{"compound": "amorphous multicomponent oxide with In, Ga and Zn cations in a mole ratio of 1:1:2", "system": "O atom (bonded to 1 Ga and 3 Zn at 1.83 to 2.27 Å), undefected host, quenched structure no. 4", "method": "LAK on r2SCAN geometries", "remark": "such values missed their lab check; a learned potential made the glass", "quadrupole coupling C_Q of ¹⁷O [MHz]": -2.34}
{"compound": "gaseous Mg(NHMe)2", "system": "name: bis(methylamido)magnesium", "method": "ωB97M-V//ωB97X-D3(BJ)", "N 2p share of the orbital emptied by vertical ionization [%]": 85, "H 1s share of the orbital emptied by vertical ionization [%]": 11, "root-mean-square radius of the orbital emptied by vertical ionization [Å]": 1.3}
{"compound": "gas-phase reaction Be(OMe)2 → Be(OMe) + OMe", "method": "ωB97M-V//PBE0-D3(BJ)", "remark": "not checked against measurements", "bond dissociation enthalpy at 298 K [kJ/mol]": 510.1, "Gibbs energy of reaction at 298 K and 1 bar [kJ/mol]": 473, "Gibbs energy of reaction at 500 K and 1 bar [kJ/mol]": 444, "Gibbs energy of reaction at 700 K and 1 bar [kJ/mol]": 415}
{"compound": "clean Ru(0001) surface", "system": "reaction [C5H6O2]H* + Hf(NMe2)4 → [C5H6O2]Hf(NMe2)3* + HNMe2 (Hf(NMe2)4 = tetrakis(dimethylamido)hafnium) at a full inhibitor layer of acetylacetone (enol) (bound by Hacac → C5H7O2* + ½ H2; 2.5 per nm²), at a gas pressure of 10 Pa, in a 1.57 nm² simulation cell", "method": "transition-state theory on rev-vdW-DF2//r2SCAN+rVV10", "remark": "not checked against measurements; with estimated vibrations", "log10 of the net rate per site in s⁻¹, ignoring competing reactions (150 °C)": -4.3, "log10 of the net rate per site in s⁻¹, ignoring competing reactions (250 °C)": -4.8, "log10 of the net rate per site in s⁻¹, ignoring competing reactions (350 °C)": -5.1}
{"compound": "V_O near the interface of orthorhombic Hf0.5Zr0.5O2 with its (100) face on amorphous SiO2", "system": "0.7 Å into the orthorhombic Hf0.5Zr0.5O2 from interface 1, total charge 0, reaction: the O vacancy + H2 → 2 H on its cations", "method": "r²SCAN", "remark": "one path at one site in one model; the H2 is bound to the site; a doubtful saddle; no saddle lies above both ends; more than one step, with one saddle converged; not checked against measurements", "reverse barrier [eV]": 2.00}
{"compound": "amorphous multicomponent oxide with In, Ga and Zn cations in a mole ratio of 1:3:6", "system": "O atom (bonded to 4 Zn; 3.12 Å from the defect) at an O vacancy (charge 0; the missing O was bonded to 1 Ga and 3 Zn; nearest metals Zn at 1.4 Å, Zn at 1.6 Å, Zn at 2.0 Å, Ga at 2.5 Å and Zn at 2.9 Å)", "method": "LAK on r2SCAN geometries", "remark": "such values missed their lab check; a learned potential made the glass", "quadrupole coupling C_Q of ¹⁷O [MHz]": 1.50}
{"compound": "*HCOOH → *CHOH + *O on Mo(110) predosed with chlorine to 8.9 atoms nm⁻²", "system": "A = 1.12 nm²", "method": "harmonic transition-state theory on rev-vdW-DF2", "remark": "this method missed its lab check on clean surfaces' barriers; the layer rearranges into a higher form than its reference, and a lower one may exist", "log10 of the forward rate constant in s⁻¹ (200 °C)": 5.0, "log10 of the forward rate constant in s⁻¹ (300 °C)": 5.9, "log10 of the forward rate constant in s⁻¹ (400 °C)": 6.5, "log10 of the backward rate constant in s⁻¹ (300 °C, per site at unit coverages)": 3.5}
{"compound": "Si3Ge (P-4m2) with P on 3.12% of the Ge sites (3.8×10²⁰ cm⁻³)", "system": "ordered alloy, periodic array of neutral dopants, at the undoped r2SCAN lattice, no spin-orbit coupling", "method": "LAK on r2SCAN geometries", "remark": "the same calculation in HSE06 missed its lab check; the sampled k-points may miss some valleys", "optical effective mass (undoped host with as many electrons in jellium) [m_e]": 0.440, "unscreened plasma energy (undoped host with as many electrons in jellium) [eV]": 1.09}
{"compound": "*CH3C(CH)OH → *CH2C(CH)OH + *H over Ni(111)", "method": "rev-vdW-DF2", "remark": "not checked against measurements", "reaction energy (each species adsorbed separately) [eV]": -0.13}
{"compound": "wurtzite gallium nitride", "space_group": "#186", "system": "Si_N center, charge 0, spin 1/2, about C1 symmetry, nucleus: Si with 4 Ga at 2.22 to 2.31 Å, part of the defect and with the most spin", "method": "HSE", "remark": "the isotropic part lacks core polarization", "isotropic ²⁹Si hyperfine coupling a [MHz]": -1.75, "axial ²⁹Si hyperfine coupling b (A∥ = a + 2b) [MHz]": -61.9}
{"compound": "IGZO", "space_group": "#10", "system": "Rh_Ga center, cation-ordered structure, total magnetic moment 2 μB for q = 0 and 1 μB for q = -1", "method": "HSE", "remark": "such values missed their lab check", "emission width at 0 K (hole capture at charge -1) [eV]": 0.43}
{"compound": "zinc-blende silicon carbide", "system": "vanadium-for-Si substitution, optimal growth conditions for doping, V at -1.21 eV and Si at -0.59 eV on a chemical-potential scale where the pure elements are 0", "method": "r2SCAN with HSE06 band edges + a polaron self-interaction correction", "remark": "not checked against measurements", "formation energy with Fermi level at valence band top (charge 0) [eV]": 2.54}